DFT results

Ba<sub>2</sub>Ga<sub>2</sub>O<sub>5</sub> (Imma, #74)
functional: SCAN
remark: doubtful: it includes the strain energy of another functional's geometry
formation energy per atom: -2.5 eV per atom

Ba2RhZnSe6 (Fm-3m)
functional: MACE-MPA-0 (machine-learned potential)
softest optical mode frequency at q = 0 (negative if unstable): -88.23 1/cm

TaZnAl<sub>2</sub> (I4/mmm, #139)
functional: vdW-DF3-opt2
formation energy per atom: -0.2 eV per atom

skippenite (Bi<sub>2</sub>Se<sub>2</sub>Te) (R-3m, #166), +3.6% uniaxial strain along [0001], other dimensions held
functional: HSE06+D3
onset of the high-absorption region (α ≥ 10/μm): 1.891 eV
R at 589 nm: 51.84 %
refractive index at 589 nm: 5.799
extinction coefficient k at 589 nm: 1.392
refractive index at 193 nm: 0.919
extinction coefficient k at 193 nm: 1.584

LaSiO (R-3m, #166)
functional: GGA-PBEsol
average electron effective mass: 0.32 m_0

LaMnTiSn<sub>2</sub> (I-4m2, #119)
functional: AM05
remark: doubtful
magnetic moment per atom: 0.4 Bohr magnetons per atom

neptunium (Im-3m, #229)
functional: LDA+SOC
near-Fermi-level density of states (DOS, window half-width ≈ 0.2 eV): 3.551 states/eV per atom
Fermi velocity averaged over the Fermi surface: 2.520 10⁵ m/s

Pd<sub>3</sub>InSn<sub>2</sub> (P6<sub>3</sub>/mmc, #194)
functional: HSE
near-Fermi-level density of states (DOS, window half-width ≈ 0.4 eV): 0.364 states/eV per atom